DFT results

crystal; space group; functional; remark; net magnetization [μB/atom]
KNaRuOsO₆; R-3; r2SCAN+rVV10; -; 0.0
defect chalcopyrite CdAl2S4; I-4; r²SCAN; -; 0.0
potassium auride (KAu); P6₃/mmc; r2SCAN+rVV10; -; 0.0
intermetallic Nb₇Bi; P4/nmm; r²SCAN; -; 0.0
ZnAlSbTe; Pca2₁; r²SCAN; -; 0.0
yttrium indium nitride (Y₃InN₂); P6₃/mmc; rev-vdW-DF2; -; 0.0
bismuth palladium telluride (Bi₄PdTe₃); R3m; r2SCAN+rVV10; -; 0.0
CuCdBeGaTe4; I-4; r²SCAN; -; 0.0
yttrium protactinium oxide (YPaO₄); I4₁/amd; HSE; -; 0.0
aluminum tin telluride (Al₂SnTe); I-42d; HSE06+D3; -; 0.0
lithium gallium tantalum nitride (LiGa₂TaN₄); Pc; r²SCAN; -; 0.0
IrPtP4; P21/c; r²SCAN; -; 0.0
ordered In₀.₈Ga₀.₂N; I-4; r²SCAN; -; 0.0
magnesium titanium tantalum nitride (MgTi₂TaN₄); P4/mmm; r²SCAN; -; 0.0
zirconium molybdenum germanide (ZrMoGe); I4/mmm; GGA-PBEsol; -; 0.0
ordered RuGe₀.₅Si₀.₅; P2₁; r²SCAN; -; 0.0
titanium tungsten rhenium nitride (Ti₂WReN₄); P-6m2; r²SCAN; -; 0.0
InGa3Hf6N6Cl6; P-3; r2SCAN+rVV10; -; 0.0
intermetallic Li₂PdGa; F-43m; r²SCAN; -; 0.0
Ba2MgNbO6; Fm-3m; r²SCAN; -; 0.1
bismuth niobium oxide (Bi₃NbO₇); P-1; r2SCANh; -; 0.0
intermetallic Au₂Cd₃; P-3m1; r2SCAN+rVV10; -; 0.0
AcZnAsO; Cmcm; HSE; -; 0.0
CdBi3; Im-3m; r2SCAN+rVV10; -; 0.0
LuNbO3; Ima2; r2SCAN+rVV10; -; 0.0
PbPd3O8; Pm; r²SCAN; -; 0.0
thallium thulium telluride (TlTmTe₂); R-3m; r2SCAN+rVV10; 4f moments left out; 0.0
CaTc2Zn3; P6/mmm; GGA-PBEsol; -; 0.0
GaSi₄As; P2₁2₁2₁; r2SCANh; -; 0.0
ordered Mg₀.₅Zn₀.₅O; P6₃/mmc; r²SCAN; -; 0.0
Lu2Pt2BiSb; I-42d; r2SCAN+rVV10; -; 0.0
Li₆Zn₃Ge₃O₄N₄F₄; I-4; HSE; -; 0.0